Computed values

When a Va_{Ge}^0 center in ZrGeO4 [Cmmm, No. 65] (24-atom host supercell) is calculated with GGA-PBEsol, the average outward displacement of the defect's nearest neighbors is 0.301 Å and the maximum host-atom displacement is 0.712 Å.

We ran GGA-PBEsol on a neutral Cu-on-Se antisite in chalcopyrite CuInSe2 [I-42d] (32-atom cell) and found that its average outward displacement of the defect's nearest neighbors is -0.037 Å and its maximum host-atom displacement is 0.396 Å.

We ran GGA-PBE on a Va_{Al}^0 center (site 1 of 4) in ordered Ga0.2Al0.8Sb [Cm, No. 8] (30-atom host supercell) and found that its average outward displacement of the defect's nearest neighbors is -0.256 Å and its maximum host-atom displacement is 0.289 Å.

When a Va_{N}^0 center in B1 ZrN (32-atom host supercell) is calculated with GGA-PBE, the average outward displacement of the defect's nearest neighbors is 0.047 Å and the maximum host-atom displacement is 0.047 Å.

When an Al_{Ru}^0 center in RuCoAl2 [Fm-3m, No. 225] (32-atom host supercell) is calculated with GGA-PBEsol, the average outward displacement of the defect's nearest neighbors is 0.089 Å and the maximum host-atom displacement is 0.089 Å.

We ran GGA-PBE on a Va_{Be}^0 center (4-fold site) in BaBe3O4 [P-62c, No. 190] (64-atom host supercell) and found that its average outward displacement of the defect's nearest neighbors is 0.287 Å and its maximum host-atom displacement is 0.345 Å.

When a neutral As vacancy in LiCrAsBr [P3m1] (36-atom cell) is calculated with GGA-PBE, the average outward displacement of the defect's nearest neighbors is 0.216 Å and the maximum host-atom displacement is 0.265 Å.

We ran GGA-PBEsol on a neutral P vacancy (site 5 of 6) in In3Ga2AlP6 [P3m1] (36-atom cell) and found that its average outward displacement of the defect's nearest neighbors is -0.261 Å and its maximum host-atom displacement is 0.392 Å.